First-principles data

Q: What does HSE06 on r2SCAN geometries give for an O atom (bonded to 3 In and 1 Zn at 2.04 to 2.20 Å) in amorphous InGaZnO4 of low density (4.75 g/cm³) (defect-free, quenched sample 5) (remark: such values missed their lab check; a learned potential made the glass)?
A: The C_Q(¹⁷O) is -1.19 MHz.

Q: What does r2SCAN give for an O atom (bonded to 2 In and 1 Ga; 2.37 Å from the defect) at interstitial H (charge -1; as a hydroxyl; nearest metals In at 2.4 Å, Ga at 2.5 Å, In at 2.5 Å, In at 2.7 Å and Ga at 3.0 Å) in amorphous ternary oxide containing indium and gallium in a mole ratio of 1 to 1 (remark: such values missed their lab check; a learned potential made the glass; metals trap two of the electrons, and in HSE06 such forms are almost never as stable as charge +1; includes a lasting rearrangement of the glass)?
A: The C_Q(¹⁷O) is 5.59 MHz and the quadrupolar asymmetry is 0.03.

Q: What does HSE06 on r2SCAN geometries give for an O atom (bonded to 2 In and 1 Zn at 1.91 to 2.12 Å) in amorphous In-Ga-Zn oxide (In:Ga:Zn = 3:1:2) (defect-free, quenched sample 3) (remark: such values missed their lab check; a learned potential made the glass; the sign means little, as η is near 1)?
A: The C_Q(¹⁷O) is 3.26 MHz.

Q: What does HSE06 on r2SCAN geometries give for an O atom (bonded to 3 In; 2.98 Å from the defect) at an O vacancy (charge +2; the missing O was bonded to 4 In; nearest metals In at 2.2 Å, In at 2.5 Å, In at 2.6 Å, In at 2.6 Å and In at 3.7 Å) in amorphous In-Ga-Zn-O (In:Ga:Zn = 10:1:1) (remark: such values missed their lab check; a learned potential made the glass; the sign means little, as η is near 1)?
A: The C_Q(¹⁷O) is -7.18 MHz.